First-principles data

CaMgCu (space group P21/c), (110) surface, 8.3 Å film | r2SCAN | workfunction 2.92 eV
Al₅FeRu₄ (space group P4/mmm, tetragonal), (1 1 0) surface, 8.4 Å thick film | PBEsol | workfunction 4.76 eV
FeScZr₂ (space group Pnma, orthorhombic), (1 1 0) surface, 7.7 Å thick film | PBEsol | workfunction 3.13 eV
MnMoV₂ (space group Fm-3m, cubic), (1 1 0) surface, 6.2 Å thick film | optB86b-vdW | workfunction 4.91 eV
BaGePt (space group P2₁3, cubic), (0 0 1) surface, 13.5 Å thick film | r2SCAN | workfunction 2.90 eV
NpPd2Ge2 (space group I4/mmm), (100) surface, 8.2 Å film | LDA | workfunction 4.29 eV
AuPd₈Sn₆ (space group R-3, rhombohedral), (10-11) surface, 12.4 Å thick film | r2SCAN | workfunction 4.53 eV
C₂GeSi₃ (space group Cm, monoclinic), (0 1 0) surface, 6.2 Å thick film | r2SCAN | workfunction 4.63 eV
MoNb, (110) thin film, roughly 9 Å in thickness, outermost Nb sites occupied by Ta | r2SCAN | workfunction 4.62 eV
ScZn₃Zr, (010) thin film, ca. 13 Å thick, in the ordered crystal's own setting, outermost Sc sites occupied by Mg | r2SCAN | workfunction 3.72 eV
BFe₂Ni (space group Pnma, orthorhombic), (1 0 0) surface, 7.9 Å thick film | LDA | workfunction 4.23 eV
Co₄FeGe, (100) thin film, ca. 15 Å thick, in the ordered crystal's own setting, outermost Co sites occupied by Ir | HSE06 (remark: doubtful) | workfunction 4.99 eV
AgAl (space group P4/nmm, tetragonal), (1 0 0) surface, 4.3 Å thick film | r2SCAN | workfunction 4.28 eV
Pt₄Rh₄W (space group I4/mmm, tetragonal), (0 0 1) surface, 3.9 Å thick film | r2SCAN | workfunction 5.39 eV
AuCo₂Zr₂ (space group P4/mbm, tetragonal), (1 0 0) surface, 6.9 Å thick film | r2SCAN | workfunction 3.56 eV
InMgScZn (space group F-43m, cubic), (1 1 0) surface, 12.0 Å thick film | LDA | workfunction 3.94 eV
IrPt3Ni3 (space group R-3), (0001) surface, 8.6 Å film | r2SCAN | workfunction 5.27 eV
TaNbMoP3 (space group Cm), (010) surface, 9.8 Å film | HSE03+SOC | workfunction 4.27 eV
Ni5AsTe2, Bi substituting for As in a sheet, 1 in 4 | r2SCAN | workfunction 4.38 eV
LiSnS2 (space group R-3m), (10-10) surface, 6.5 Å film | r2SCAN | workfunction 4.63 eV
Bi₂LaSb₂ (space group Cmcm, orthorhombic), (1 1 0) surface, 8.8 Å thick film | LDA | workfunction 3.95 eV
AgNiZn₄, (100) thin film, ~13 Å thick ({001} of the parent tetragonal lattice), outermost Zn replaced by Cd | optPBE-vdW | workfunction 4.06 eV
ScPt2Si2 (space group P4/nmm), (100) surface, 7.7 Å film | r²SCAN+SOC | workfunction 4.54 eV
MoO₃Y (space group Pnma, orthorhombic), (1 0 0) surface, 8.8 Å thick film | PBEsol (remark: not the ground state; doubtful: the cells may be in different spin or electronic states, so their differences needn't come from the stated change) | workfunction 3.66 eV
AuHf (space group P4/nmm, tetragonal), (0 0 1) surface, 18.8 Å thick film | r2SCAN | workfunction 4.11 eV
AlLa₂Pt (space group R3m, rhombohedral), (11-20) surface, 11.3 Å thick film | r²SCAN+rVV10 | workfunction 3.32 eV
Ni₆SnTe₂ (space group I4mm, tetragonal), (1 0 0) surface, 3.7 Å thick film | PBEsol | workfunction 4.54 eV
AgAlCu (space group I4mm, tetragonal), (1 0 0) surface, 4.7 Å thick film | r2SCAN (remark: doubtful) | workfunction 4.22 eV
CoSn (space group P6₃/mmc, hexagonal), (10-10) surface, 10.0 Å thick film | LDA | workfunction 4.35 eV
Ag₈Cu (space group R-3, rhombohedral), (0001) surface, 20.8 Å thick film | PBEsol | workfunction 4.53 eV
NiSe₂ (space group P-3m1, trigonal), two-dimensional (2D) nanosheet, 5-layer-thick film | rVV10 | workfunction 5.27 eV
C₃Ta₃W (space group R3m, rhombohedral), (11-20) surface, 4.6 Å thick film | HSE06 | workfunction 4.01 eV